[r2SCAN+rVV10] intermetallic Rh3Au2Bi8 (Cmmm): states at Fermi level with spin-orbit coupling = 0.54 per eV per atom
[DFT (r2SCAN)] Mg3Pt2Ga3 (Cmcm): states at Fermi level with spin-orbit coupling = 0.35 per eV per atom
[DFT (r2SCAN)] YMg14Bi (Amm2): states at Fermi level with spin-orbit coupling = 0.39 per eV per atom
[DFT (r2SCAN)] Ir4Zn3Ga (I4/mmm): states at Fermi level with spin-orbit coupling = 0.44 per eV per atom
[r2SCAN+rVV10] rubidium lanthanum protactinium telluride (Rb4La3PaTe8) (R-3m): states at Fermi level with spin-orbit coupling = 0.42 per eV per atom
[r2SCAN+rVV10] Ge2IrTe2Se2 (C2/m): states at Fermi level with spin-orbit coupling = 0.33 per eV per atom
[DFT (r2SCAN)] magnesium gold antimonide (MgAuSb) (F-43m): states at Fermi level with spin-orbit coupling = 0.13 per eV per atom
[DFT (r2SCAN)] intermetallic Mg3TiIr4 (P4/mmm): states at Fermi level with spin-orbit coupling = 0.35 per eV per atom, cohesive energy with spin-orbit coupling = 5.01 eV/atom
[DFT (r2SCAN)] intermetallic Y2TiIr4Ga3 (P-4m2): states at Fermi level with spin-orbit coupling = 0.52 per eV per atom
[DFT (r2SCAN)] palladium platinum boride (Pd2PtB) (Pmmn): states at Fermi level with spin-orbit coupling = 0.37 per eV per atom
[DFT (r2SCAN)] ZrZnSb2 (Amm2): states at Fermi level with spin-orbit coupling = 0.52 per eV per atom
[DFT (r2SCAN)] ZrTiSnC (P63mc): states at Fermi level with spin-orbit coupling = 0.43 per eV per atom
[DFT (r2SCAN)] Ca4Au2Ge (R-3m): states at Fermi level with spin-orbit coupling = 0.33 per eV per atom
[DFT (r2SCAN)] TiV2AuN (P4/mmm): states at Fermi level with spin-orbit coupling = 0.36 per eV per atom
[DFT (r2SCAN)] filled skutterudite LaPt4Ge12: states at Fermi level with spin-orbit coupling = 0.56 per eV per atom
[DFT (r2SCAN)] Zn2Ga2Bi (I4/mmm): states at Fermi level with spin-orbit coupling = 0.29 per eV per atom
[DFT (r2SCAN)] calcium tin boride (CaSnB) (P-6m2): states at Fermi level with spin-orbit coupling = 0.31 per eV per atom
[DFT (r2SCAN)] tungsten iron boride (WFeB4) (P-6m2): states at Fermi level with spin-orbit coupling = 0.23 per eV per atom, cohesive energy with spin-orbit coupling = 6.34 eV/atom
[DFT (r2SCAN)] Ta3Ir4Ga (Pmmm): states at Fermi level with spin-orbit coupling = 0.62 per eV per atom
[DFT (r2SCAN)] intermetallic MnNiIr6 (P4/mmm): states at Fermi level with spin-orbit coupling = 0.85 per eV per atom, cohesive energy with spin-orbit coupling = 5.86 eV/atom
[r2SCAN+rVV10] chromium titanium telluride (CrTi2Te6) (P-3m1): states at Fermi level with spin-orbit coupling = 0.43 per eV per atom
[DFT (r2SCAN)] strontium rhodium tin phosphide (SrRh2SnP) (P4/nmm): states at Fermi level with spin-orbit coupling = 0.61 per eV per atom
[DFT (r2SCAN)] tantalum niobium tungsten boride (Ta2NbWB4) (Amm2): states at Fermi level with spin-orbit coupling = 0.28 per eV per atom, cohesive energy with spin-orbit coupling = 7.48 eV/atom
[DFT (r2SCAN)] intermetallic Hf4CuGa (P4/mcc): states at Fermi level with spin-orbit coupling = 1.04 per eV per atom